formula  case  method  remark  energy barrier to migrate 10 Å from the most stable site [eV]
Cu_i in amorphous Ta3N5  charge state +1, averaged over cells  r2SCAN  not checked against measurements; a learned potential made the glass; a lower path may be missing  1.81
Zn_i in amorphous Al2SiO5  charge state +2, averaged over cells  r2SCAN  not checked against measurements; a learned potential made the glass  2.21
K_i in amorphous Si4O5N2  charge state +1, averaged over cells  HSE06 on r²SCAN geometries  not checked against measurements; a learned potential made the glass  1.97
an extra Na atom in amorphous Si2N2O  charge +1, mean over cells  r²SCAN+rVV10 on r²SCAN geometries  not checked against measurements; a learned potential made the glass; the guest binds to a flaw of the glass in some cells  2.46
an extra Cu atom in amorphous La2Si2O7  charge 0, mean over cells  r²SCAN+rVV10 on r²SCAN geometries  not checked against measurements; a learned potential made the glass; charge or spin leaves the guest in some cells  1.72
interstitial metal atom, Ge, in organosilicate low-k dielectric (SiCOH) with [CH3]/[Si] = 2/3  charge state 0, averaged over cells  r2SCAN  not checked against measurements; the glass is a bond-switching model; an electronic state is unsure  2.59
Na dissolved interstitially in a-SiCN:H with 39% H  charge state +1, averaged over cells  r²SCAN+rVV10 on r²SCAN geometries  not checked against measurements; the glass is a bond-switching model  0.85
interstitial Cu in densified vitreous SiO2  charge state 0, averaged over cells  HSE06 on r²SCAN geometries  not checked against measurements; the glass is a bond-switching model  0.92
one extra Cu atom in amorphous SiC:H containing 42% H  charge state +1, averaged over cells  r²SCAN+rVV10 on r²SCAN geometries  not checked against measurements; the glass is a bond-switching model  1.61
Ca_i in amorphous Si3N4  charge state 0, averaged over cells  r2SCAN  not checked against measurements; a learned potential made the glass; the guest binds to a flaw of the glass in some cells; an electronic state is unsure; a lower path may be missing  5.19
calcium interstitial in hydrogenated silicon nitride glass (SiN:H), 20 at.% hydrogen  charge state 0, averaged over cells  r²SCAN+rVV10 on r²SCAN geometries  not checked against measurements; the glass is a bond-switching model; the guest binds to a flaw of the glass in some cells; a lower path may be missing  2.56
an extra Sb atom in organosilicate glass (SiCOH) with one methyl group to each Si  charge 0, mean over cells  PBEsol on r²SCAN geometries  not checked against measurements; the glass is a bond-switching model; charge or spin leaves the guest in some cells; an electronic state is unsure  1.94
Ir dissolved interstitially in a-SiCN:H with 39% H  charge state +1, averaged over cells  r²SCAN+rVV10 on r²SCAN geometries  not checked against measurements; the glass is a bond-switching model; a lower path may be missing  4.12
an extra Co atom in amorphous Si2N2O  charge 0, mean over cells  PBEsol on r²SCAN geometries  not checked against measurements; a learned potential made the glass; charge or spin leaves the guest in some cells; an electronic state is unsure; the guest binds to a flaw of the glass in some cells  2.61
Ga_i in amorphous Si2N2O  charge state +1, averaged over cells  DD-PBE0 on r²SCAN geometries  not checked against measurements; a learned potential made the glass; the guest binds to a flaw of the glass in some cells  3.06
additional Sr atom in organosilicate glass (SiCOH) with a 25% fraction of CH2 bridging groups  charge state +2, averaged over cells  r2SCAN  not checked against measurements; the glass is a bond-switching model  1.50
extra lanthanum atom in amorphous SiOₓ where x = 1.5  charge state +1, averaged over cells  DD-PBE0 on r²SCAN geometries  not checked against measurements; the glass is a bond-switching model; may be too low, as a lower state was found  2.15
interstitial metal atom, Y, in organosilicate low-k dielectric (SiCOH) with [CH3]/[Si] = 2/3  charge state +1, averaged over cells  DD-PBE0 on r²SCAN geometries  not checked against measurements; the glass is a bond-switching model; a lower path may be missing; an electronic state is unsure; a saddle is unconfirmed  4.79
Ba_i in amorphous Si3N4  charge state 0, averaged over cells  HSE06 on r²SCAN geometries  not checked against measurements; a learned potential made the glass; the guest binds to a flaw of the glass in some cells; a lower path may be missing  7.90
additional Li atom in organosilicate glass (SiCOH) with a 25% fraction of CH2 bridging groups  charge state +1, averaged over cells  DD-PBE0 on r²SCAN geometries  not checked against measurements; the glass is a bond-switching model  0.72
Ru_i in amorphous La2Si2O7  charge state +2, averaged over cells  DD-PBE0 on r²SCAN geometries  not checked against measurements; a learned potential made the glass  2.92
Al_i in amorphous InGaZnO4  charge state +3, averaged over cells  HSE06 on r²SCAN geometries  not checked against measurements; a learned potential made the glass; a lower path may be missing  3.36
an extra Al atom in amorphous ZrO2  charge +3, mean over cells  HSE06 on r²SCAN geometries  not checked against measurements; a learned potential made the glass; a lower path may be missing  3.63
K_i in amorphous GeO2  charge state +1, averaged over cells  DD-PBE0 on r²SCAN geometries  not checked against measurements; a learned potential made the glass  0.62
extra Ru atom in amorphous sp²-bonded BN  charge state +1, averaged over cells  r²SCAN+rVV10 on r²SCAN geometries  not checked against measurements; the glass is a bond-switching model; an electronic state is unsure; a saddle is unconfirmed  2.04
an extra Ru atom in amorphous Ta2O5  charge +3, mean over cells  r2SCAN  not checked against measurements; a learned potential made the glass; a lower path may be missing  2.40
Cu_i in amorphous MgSiO3  charge state +1, averaged over cells  r2SCAN  not checked against measurements; a learned potential made the glass  1.87
Ge_i in amorphous InGaZnO4  charge state +4, averaged over cells  r²SCAN+rVV10 on r²SCAN geometries  not checked against measurements; a learned potential made the glass; a saddle is unconfirmed; charge or spin leaves the guest in some cells; a lower path may be missing  5.25
Na interstitial in amorphous SiBCN with an H content of 8%  charge state +1, averaged over cells  PBEsol on r²SCAN geometries  not checked against measurements; the glass is a bond-switching model; the guest binds to a flaw of the glass in some cells  0.97
an extra Al atom in hydrogenated amorphous silicon carbonitride (SiCN:H) with 39% H  charge +1, mean over cells  HSE06 on r²SCAN geometries  not checked against measurements; the glass is a bond-switching model; a lower path may be missing  3.44
an extra Ca atom in organosilicate glass (SiCOH) with CH2 as a quarter of its bridges  charge +2, mean over cells  PBEsol on r²SCAN geometries  not checked against measurements; the glass is a bond-switching model  1.49
K_i in amorphous LaAlO3  charge state +1, averaged over cells  r2SCAN  not checked against measurements; a learned potential made the glass  2.88